Simulation summary

Compound, Space group, Theory, Result
monoclinic Tl2Mg3Cl8, C2/m, r²SCAN+rVV10, minimum Mg–Cl interatomic distance 2.47 Å; minimum Tl–Cl interatomic distance 3.07 Å
Na3CeV2Se6, C2/m, DFT (r2SCAN), minimum V–Se interatomic distance 2.64 Å; minimum Ce–Se interatomic distance 2.86 Å; minimum Na–Se interatomic distance 2.87 Å
monoclinic CsRbCoCl4, P2_1/m, r²SCAN+U+rVV10, minimum Co–Cl interatomic distance 2.25 Å; minimum Rb–Cl interatomic distance 3.24 Å; minimum Cs–Cl interatomic distance 3.46 Å
monoclinic Rb2LiNpCl6, C2/m, r²SCAN+U, minimum Li–Cl interatomic distance 2.57 Å; minimum Np–Cl interatomic distance 2.74 Å; minimum Rb–Cl interatomic distance 3.31 Å
trigonal NaMgFeF6, P321, r²SCAN+U, minimum Fe–F interatomic distance 1.94 Å; minimum Mg–F interatomic distance 1.98 Å; minimum Na–F interatomic distance 2.22 Å
tetragonal Rh2PdSb, I4/mmm, DFT (r2SCAN), minimum Rh–Pd interatomic distance 2.74 Å; minimum Rh–Sb interatomic distance 2.74 Å
triclinic MgTi2Si4O12, P1, r²SCAN+U, minimum Si–O interatomic distance 1.57 Å; minimum Ti–O interatomic distance 1.87 Å; minimum Mg–O interatomic distance 2.07 Å
paulmooreite (Pb2As2O5), -, DFT (r2SCAN), minimum As–O interatomic distance 1.74 Å; minimum Pb–O interatomic distance 2.29 Å
tetragonal CaZnGe, P4/nmm, DFT (r2SCAN), minimum Zn–Ge interatomic distance 2.64 Å; minimum Ca–Ge interatomic distance 3.08 Å
orthorhombic Y2Pt4Ga3, Cmce, DFT (r2SCAN), minimum Pt–Ga interatomic distance 2.52 Å; minimum Y–Pt interatomic distance 3.01 Å
orthorhombic Na3MnH7, Fmm2, DFT (r2SCAN), minimum Mn–H interatomic distance 1.56 Å; minimum Na–H interatomic distance 2.20 Å
tetragonal ZrNi2Ge3, I4/mmm, DFT (r2SCAN), minimum Ni–Ge interatomic distance 2.27 Å; minimum Zr–Ge interatomic distance 2.95 Å
Fr4NpF10, I4/m, r²SCAN+U, minimum Np–F interatomic distance 2.12 Å; minimum Fr–F interatomic distance 2.85 Å
tetragonal CeNiAsO, P4/nmm, DFT (r2SCAN), minimum Ni–As interatomic distance 2.33 Å; minimum Ce–O interatomic distance 2.34 Å
orthorhombic CaAuSi, Pnma, DFT (r2SCAN), minimum Au–Si interatomic distance 2.56 Å; minimum Ca–Si interatomic distance 3.04 Å
monoclinic HfTiSe4, C2/m, r²SCAN+rVV10, minimum Ti–Se interatomic distance 2.57 Å; minimum Hf–Se interatomic distance 2.65 Å